DFT results

MoHCp2 adsorbed on Mo(111) by rev-vdW-DF2 (remark: this method missed its lab check; some starts fell apart, so it may be short-lived) => reaction energy of formation from solid molybdenum, gaseous CH4 and gaseous H2 7.16 eV
O vacancy near the a-HfO2/monolayer-WS2 interface, 1.1 Å from interface 1 on the amorphous HfO2 side, site bound to 2 Hf, Fermi energy at the valence band edge of the WS2 monolayer, chemical potential from molecular O2 by HISS (remark: one site in one model; the defect moves or rebonds away from this site; a lower structure may be missing; not checked against measurements) => E_form(q = +2) -0.25 eV
tailed-C7 adsorbed on Ru(10-15), tailed-C7: a ring of six bare carbon atoms with a seventh on it by r²SCAN+rVV10//rev-vdW-DF2 (remark: the same calculation in rev-vdW-DF2 missed its lab check) => E_f (vs. CH4(g), H2(g)) 11.43 eV
CH3CC on Al/Rh-terminated RhAl(110) by optB88-vdW//rev-vdW-DF2 (remark: the same calculation in rev-vdW-DF2 missed its lab check) => E_f (vs. CH4(g), H2(g)) 3.47 eV
copper in No. 225, lattice vacancy by RPBE (remark: the same calculation in r2SCAN missed its lab check on diffusion in compounds, but not in pure metals) => defect formation energy, ΔE_f 0.99 eV
Cp adsorbed on Si-terminated NbSi2(10-12) by rev-vdW-DF2 (remark: this method missed its lab check) => E_f (vs. CH4(g), H2(g)) 5.09 eV
O-site Cl in amorphous In-Ga mixed oxide ([In]:[Ga] = 1:2), at an O site with original Ga–O bond lengths of 1.86, 1.87 and 2.06 Å, E_F at the CBM, referenced to ½Cl2 and ½O2 by r2SCAN (remark: a learned potential made the glass; not checked against measurements; one site in one model; includes a lasting rearrangement of the glass) => E_form, charge state +1 1.22 eV
interstitial-type O defect near the boundary of a SiO2 layer on Si3N4, 2.4 Å into the amorphous Si3N4 from interface 1, bonded to 2 Si at charge 0, bonded to 2 Si at charge -2, Fermi level at the VBM of amorphous Si3N4, against O2 molecules by r2SCAN (remark: one site in one model; not checked against measurements) => E_form(q = 0) -1.88 eV, E_form(q = -1) -0.40 eV, E_form(q = -2) 0.53 eV
O-site Cl in amorphous In-Zn mixed oxide ([In]:[Zn] = 1:2), relative to half a molecule each of Cl2 and O2, electron chemical potential at the CBM, O site with original nearest neighbours Zn at 1.87, 1.89 Å and In at 2.13 Å by HISS (remark: a learned potential made the glass; not checked against measurements; one site in one model) => E_form, charge state +1 0.93 eV
self-trapped holes (a peroxide at charge +2) in amorphous In-Ga-Zn oxide (In:Ga:Zn = 1:1:4), on atoms within a few Å of an O site at the top of the valence band, originally bonded to Zn at 1.86 Å, Zn at 1.89 Å, In at 1.97 Å, Fermi level at the conduction band minimum, against the perfect film by HSE06 (relaxed in HSE06) (remark: a learned potential made the glass; not checked against measurements, and a related check on crystals missed; one site in one model) => E_form, charge state +2 4.09 eV
single F-for-O substitution in an amorphous oxide with cation composition In:Ga:Zn = 4:1:1, at an O site with original In–O bond lengths of 2.11, 2.11 and 2.11 Å, E_F at the CBM, referenced to ½F2 and ½O2 by r2SCAN (remark: a learned potential made the glass; not checked against measurements; one site in one model; may include the glass's own relaxation) => E_form, charge state +1 -1.33 eV
amorphous InGaZnO4 containing an O_i defect, at a site where it rests at charge 0 as a peroxide ion, with O bonded to In at 2.24 Å, In at 2.25 Å, In at 2.30 Å, and O bonded to Ga at 2.09 Å, Ga at 2.32 Å, Fermi level at the conduction band minimum, against ½O2 by HISS (remark: a learned potential made the glass; not checked against measurements, and a related check on crystals missed; a single hole may be bound too weakly; one site in one model) => E_form, charge state -1 -0.40 eV